According to WC, a sheet of Nb3SnSe5S3 has a density of states within about 0.4 eV of the Fermi level of 0.485 states/eV per atom.
At the r²SCAN level, monoclinic Mn3Cu2AuSn2 (space group No. 6) shows a density of states within about 0.4 eV of the Fermi level of 0.541 states/eV per atom, a spin polarisation near the Fermi level of -40.40 % and a largest spin moment on one atom of 3.745 μB.
According to r²SCAN, monoclinic In2Ga4PSb5 (space group No. 6) has a density of states within about 0.4 eV of the Fermi level of 0.056 states/eV per atom.
At the DFT-LDA level, face-centered cubic elemental ruthenium shows a density of states within about 0.4 eV of the Fermi level of 0.979 states/eV per atom.
According to r2SCAN+rVV10, ZrN (space group I4/mmm) (under -0.75% of biaxial strain in the (001) plane) has a density of states within about 0.4 eV of the Fermi level of 0.315 states/eV per atom.
At the GGA-PBEsol level, tantalum replacing molybdenum in C15 ZrMo2 (space group No. 227) (1-in-16 replacement) shows a density of states within about 0.4 eV of the Fermi level of 0.635 states/eV per atom.
According to GGA-PBEsol, hexagonal CoAl7 (space group No. 187) has a density of states within about 0.4 eV of the Fermi level of 0.497 states/eV per atom, a spin polarisation near the Fermi level of -6.87 % and a largest spin moment on one atom of 0.435 μB.
At the GGA-PBE level, monoclinic VW2SiGe5 (space group No. 8) shows a density of states within about 0.4 eV of the Fermi level of 0.340 states/eV per atom and an energy of mixing from VW2Si6 and VW2Ge6 in the C2/m structure of 17.24 meV/atom.
At the GGA-PBEsol level, Al substituting for Ge (9-fold site) in Pd6Ge2Si (space group P3) (1 in 6) shows a density of states within about 0.4 eV of the Fermi level of 0.265 states/eV per atom.
According to r²SCAN, trigonal Co2PdNi3 (space group No. 156) (ε_biaxial = -3%, strain plane (0001)) has a density of states within about 0.4 eV of the Fermi level of 0.969 states/eV per atom, a spin polarisation near the Fermi level of -70.36 % and a largest spin moment on one atom of 1.953 μB.
According to optB88-vdW, hexagonal NbWS4 (space group No. 187) (remark: doubtful) has a density of states within about 0.4 eV of the Fermi level of 0.363 states/eV per atom.
According to DFT-LDA, trigonal CrPtSe4 (space group No. 164) has a density of states within about 0.4 eV of the Fermi level of 0.379 states/eV per atom, a spin polarisation near the Fermi level of 55.28 % and a largest spin moment on one atom of 2.528 μB.